KCo2Se2 (I4/mmm) by PBEsol+SOC → net magnetic moment μ 0.34 μB/atom
Cd₄TeSe₂S (Pm, No. 6) by Stillinger-Weber (force field) → volume 28.4 Å3/atom
LiNbO3-type MgTiO₃, W_{Ti}, on 1 of 8 sublattice sites by DFT-r2SCAN (remark: doubtful: two programs disagree under PBEsol) → largest on-site spin moment 1.217 μB
UCu2As2 (P-3m1) by rVV10 → N(E) within ~0.4 eV of EF 0.733 states/eV per atom, spin polarization near the Fermi level 88.31 %, largest on-site spin moment 1.859 μB
Li₂MnBr₂Cl₂ (Pmm2, No. 25) by MACE-MPA-0 (machine-learned potential) → B0 21 GPa
LaPt₄Zn₆ (P-6m2, No. 187), Au_{Zn} (11-fold site), on 1 of 18 sublattice sites by DFT-r2SCAN → energy of substitution 0.68 eV
LaMnF5 (C2/c), neutral F vacancy (next to 1 La and 1 Mn), 28-atom cell, from the pure elements by DFT-HSE06 (remark: not the ground state) → defect formation enthalpy ΔHf 6.33 eV
Cu₉Sn₂Sb (C2/m, No. 12), Zn_{Cu} (site 1 of 4), on 1 of 36 sublattice sites by DFT-r2SCAN → length of lattice vector a 5.462 Å, b-axis lattice constant 5.462 Å, lattice constant c 11.79 Å, mean distance between the dopant and its 12 nearest neighbours 2.729 Å, relative variation of the volume per atom 0.599 %
CsCrP2S7 (C2), As substituting for S (site 1 of 4), 1 in 28 by MACE-MPA-0 (machine-learned potential) → energy of substitution 0.84 eV
Cd4Se3Te (Cm) by DFT (LDA) → volume 29.0 Å3/atom
Ta₂RuFe₃ (P6₃/mmc, No. 194), neutral Ru_{Fe}, 36-atom host supercell, chemical potentials taken from the elemental phases by DFT-PBEsol (remark: doubtful) → defect formation enthalpy ΔHf 0.27 eV
Al₃GaS₆ (Cm, No. 8) by DFT (LDA) → hole effective mass mh* harmonically averaged over directions 0.770 m0
VPt₄ (I4/m, No. 87) by r2SCAN+SOC (remark: doubtful: it includes the strain energy of another functional's geometry) → formation energy from the elements -0.38 eV/atom
Zr6PdIn (I4/mmm), (100) surface, 6.6 Å film by WC (remark: doubtful: it includes the strain energy of another functional's geometry) → surface energy 1.80 J/m²
Ba2Au3CuAs4 (C222), Ge substituting for As (site 3 of 3), 1 in 12 by DFT-HSE06 → energy of substitution 0.58 eV
Sc8Te7Se5 (Pm) by DFT-r2SCAN → volume 24.6 Å3/atom
WMoTe₄ (Cmm2, No. 35), free-standing 2D crystal, 1L nanosheet by DFT-r2SCAN → effective mass of electrons 0.40 m0
Ti₃Se₂ (I4/mmm, No. 139), P_{Se}, on 1 of 10 sublattice sites by HISS → N(E) within ~0.4 eV of EF 0.400 states/eV per atom
MgYAg6 (C2/m), Hf substituting for Y, 1 in 4 by DFT-HSE06 → energy of substitution 1.10 eV
Pb₃SSe₂ (P2₁/m, No. 11), (010) face, 8.5 Å thin film by DFT-PBEsol → surface energy 0.36 J/m²
Mg₄Zn₄TeSe₇ (Pm, No. 6) by DFT-PBEsol → effective mass of electrons 0.14 m0
Ti₂TaMn₃ (P4/mmm, No. 123), (110) face, 6.3 Å thin film by DFT-r2SCAN (remark: doubtful) → N(E) within ~0.2 eV of EF 0.922 states/eV per atom, spin polarization near the Fermi level -34.86 %, largest on-site spin moment 3.147 μB
NbRhAl₂ (P4/mmm, No. 123) by DFT-PBEsol → N(E) within ~0.2 eV of EF 0.389 states/eV per atom, average vF 4.808 10⁵ m/s, Hill-averaged shear modulus GH 87.79 GPa, E_Hill 225.9 GPa, C11 300.9 GPa, C12 107.0 GPa
MgLaNi₂Si₂ (P-3m1, No. 164), (11-20) face, 6.1 Å thin film by SevenNet-l3i5 (machine-learned potential) → surface energy 1.17 J/m²